Calculated properties

* HfN (P6₃/mmc): DFT (PBEsol) (remark: doubtful) mean Fermi velocity 5.330 10⁵ m/s
* Ga8Se5S3 (P3m1), Fe substituting for Ga (site 7 of 8), 1 in 24: PBE+D3(BJ) substitution energy 1.9 eV
* HfSnS₄ (Imma), P on the S site (next to 1 Hf and 2 Sn), 1 in 16: DFT (r2SCAN) net spin moment of the cell 1 μB, largest spin moment on one atom 0.342 μB
* TaOs₂Al (Fm3̄m): DFT (PBEsol) density of states within about 0.4 eV of the Fermi level 0.070 states/eV per atom
* ordered Si₁.₅Ge₀.₅C (C2), (100) slab, 14.9 Å film: DFT (PBEsol) electron affinity 5.0 eV
* WSSe (P-3m1): r²SCAN+rVV10 (remark: doubtful: it includes the strain energy of another functional's geometry) formation energy -0.8 eV/atom
* ordered Zr₀.₅Ti₀.₅O₂ (Pmma): DFT (PBEsol) volume 13 Å³/atom
* W2SSe3 (C2/m), sheet, 1 layer: HSE06@PBE (remark: doubtful) electron affinity 3.4 eV
* RbNa3O12 (I-42m): DFT (PBE) energy of mixing from NaO3 and RbO3 in the I4/mcm structure 5.977 meV/atom
* CoPtAl₂ (P4/mmm): DFT (PBEsol) lattice constant a 2.966 Å, lattice constant c 5.837 Å
* M'-YTaO₄, Hf on the Ta site, 1 in 4: PBE0 net spin moment of the cell 1 μB, largest spin moment on one atom 0.297 μB
* Pt₆Si₂Ge (P6̄): PET-OMat-S (machine-learned potential) shear modulus (Hill average) 38.72 GPa, Young's modulus (Hill average) 108.9 GPa, highest zone-centre vibration of the computed cell 353.6 cm⁻¹, Poisson's ratio (Hill average) 0.406, longitudinal speed of sound in a polycrystal 3.936 km/s, transverse speed of sound in a polycrystal 1.566 km/s